Calculations on Na2WO4 (sodium tungstate) (No. 227) with HSE06 with spin-orbit coupling yield a band gap with spin-orbit coupling in HSE06 of 6.75 eV, a spin splitting at the valence edge in HSE06 of 0.000 meV, a Rashba coefficient of the valence edge in HSE06 of 0.00 eV Å, a spin splitting at the conduction edge in HSE06 of 0.000 meV, a Rashba coefficient of the conduction edge in HSE06 of 0.00 eV Å and a valley splitting of the valence edge in HSE06 of 0.000 meV.
Calculations on Sr3Ca4O9 (No. 139) with r²SCAN yield a density of 4.09 g/cm³, an energy above competing phases of 43 meV/atom and a cohesive energy of 5.17 eV/atom.